{"compound": "bare TiN(100) slab", "system": "bis(ethylcyclopentadienyl)ruthenium adsorbed on a full inhibitor layer of HCOOH (bound by HCOOH → CHO2* + ½ H2; 5.6 per nm²), in-plane cell area 1.78 nm²", "method": "r²SCAN+rVV10", "remark": "not checked against measurements", "molecular adsorption energy (negative if bound) [eV]": -0.85}
{"compound": "amorphous Si3N4 with 4.3 NH2 and 4.3 NH per 100 Å² of surface", "system": "tetrakis(ethylmethylamido)hafnium adsorbed on a full inhibitor layer of acetylacetone (enol) (bound by Hacac + NH2* → C5H7O2* + NH3; 3.4 per nm²), in-plane cell area 1.16 nm²", "method": "rev-vdW-DF2//r²SCAN+rVV10", "remark": "not checked against measurements; one patch of a glass that a learned potential made; the slab has a lower form", "molecular adsorption energy (negative if bound) [eV]": -0.72}
{"compound": "clean W(110) surface", "system": "tetrakis(dimethylamido)hafnium adsorbed on a full inhibitor layer of HCOOH (bound by HCOOH → CHO2* + ½ H2; 7.4 per nm²), in-plane cell area 1.48 nm²", "method": "rev-vdW-DF2//r²SCAN+rVV10", "remark": "not checked against measurements", "molecular adsorption energy (negative if bound) [eV]": -0.99}
{"compound": "OH-terminated amorphous SiO2 (4.1 OH nm⁻²)", "system": "(cyclopentadienyl)tris(dimethylamido)hafnium adsorbed on a full inhibitor layer of butyl(dimethylamino)dimethylsilane (bound by SiMe2(nBu)(NMe2) + H* → SiC6H15* + C2H7N; 2.1 per nm²), in-plane cell area 1.45 nm²", "method": "optB88-vdW//r²SCAN+rVV10", "remark": "not checked against measurements; one patch of a glass that a learned potential made; the slab has a lower form", "molecular adsorption energy (negative if bound) [eV]": -1.10}
{"compound": "OH-terminated amorphous Al2O3 (7.2 OH nm⁻²)", "system": "H2 adsorbed on a full inhibitor layer of chlorotrimethylsilane (bound by SiMe3Cl + H* → SiC3H9* + HCl; 2.7 per nm²), in-plane cell area 1.11 nm²", "method": "rev-vdW-DF2//r²SCAN+rVV10", "remark": "r2SCAN+rVV10 missed its lab check on layers' densities and losses; one patch of a glass that a learned potential made; the slab has a lower form", "molecular adsorption energy (negative if bound) [eV]": -0.09}
{"compound": "bare Ru(0001)", "system": "tricarbonyl(trimethylenemethane)ruthenium adsorbed on a full inhibitor layer of benzenethiol (bound by PhSH → C6H5* + S* + ½ H2; 1.9 per nm²), 1.57 nm² cell", "method": "rev-vdW-DF2//r²SCAN+rVV10", "remark": "not checked against measurements; it binds more strongly between the inhibitors", "molecular adsorption energy (negative if bound) [eV]": -0.53}
{"compound": "clean Cu(111) surface", "system": "pentakis(dimethylamido)tantalum adsorbed on a full inhibitor layer of acetic acid (bound by AcOH → C2H3O2* + ½ H2; 6.7 per nm²), less one molecule per cell,, in-plane cell area 1.48 nm²", "method": "optB88-vdW//r²SCAN+rVV10", "remark": "not checked against measurements", "molecular adsorption energy (negative if bound) [eV]": -1.04}
{"compound": "OH-terminated a-MoO3 (4.1 OH/nm²) as a model for molybdenum native oxide", "system": "MoO2Cl2 adsorbed on a full inhibitor layer of 3-hexyne (bound by hexyne + H* → C6H11*; 2.7 per nm²), in-plane cell area 1.46 nm²", "method": "HSE06-D3(BJ)//r²SCAN+rVV10", "remark": "not checked against measurements; one patch of a glass that a learned potential made", "molecular adsorption energy (negative if bound) [eV]": -0.73}